At the DFT (LDA) level, perovskite BaTiO3 with 2 Y for Ba and 2 Al for Ti in 8 formula units (one quasi-random cell, stress-free) (remark: not checked against measurements) shows an energy with respect to 0.75 BaTiO3 + 0.25 YAlO3 in their perovskite phases of 310.2 meV per formula unit.